Formula	Case	Functional	Remark	Result
V_O + N near the interface of a-HfO2 on a-InGa3Zn2O8	within non-crystalline HfO2, 2.0 Å from interface no. 1	HISS	one site in one model; includes a wider rearrangement of the stack; a lower state of another sort isn't counted; a lower structure may be missing; not checked against measurements	binding energy (positive if bound) relative to a free N atom (charge +2 before and after) 1.02 eV; binding energy (positive if bound) relative to a free N atom (Fermi level at the CBM of amorphous InGa3Zn2O8) 3.22 eV
regular C-C bond with an additional N near the polar 4H-SiC/SiO2 interface (model 4)	1.1 Å deep in 4H-SiC, interface 1, Si-face (0001) 4H-SiC/SiO2	HSE06 hybrid DFT	one site in one model; the defect moves or rebonds away from this site; not checked against measurements	binding energy (positive if bound) relative to a free N atom (charge +2 before and after) 4.59 eV; binding energy (positive if bound) relative to a free N atom (charge -1 before and after) 5.19 eV; binding energy (positive if bound) relative to a free N atom (Fermi level at the CBM of 4H-SiC) 3.97 eV
V_O–N complex near the a-HfO2/a-SiO2 interface, model 2	within non-crystalline HfO2, 1.0 Å from interface no. 1	r2SCAN meta-GGA	one site in one model; a lower structure may be missing; includes a wider rearrangement of the stack; an unsure charge correction; not checked against measurements	binding energy (positive if bound) relative to a free N atom (Fermi level at the VBM of amorphous HfO2) 4.83 eV
V_O + N near the interface of a-Hf0.5Zr0.5O2 on a-SiO2	within non-crystalline Hf0.5Zr0.5O2, 1.2 Å from interface no. 1	HSE06 hybrid DFT	one site in one model; a nearby site is lower; a lower state of another sort isn't counted; a lower structure may be missing; the defect moves or rebonds away from this site; includes a wider rearrangement of the stack; its depth differs with its charge; not checked against measurements	binding energy (positive if bound) relative to a free N atom (charge +2 before and after) 2.40 eV
an O vacancy with added N near the interface of amorphous Al2O3 on β-Ga2O3(-201)	1.1 Å into the amorphous Al2O3 from interface 1	HISS	one site in one model; not checked against measurements	binding energy (positive if bound) relative to a free N atom (charge +1 before and after) 5.01 eV; binding energy (positive if bound) relative to a free N atom (charge 0 before and after) 6.71 eV; binding energy (positive if bound) relative to a free N atom (Fermi level at the CBM of β-Ga2O3) 8.22 eV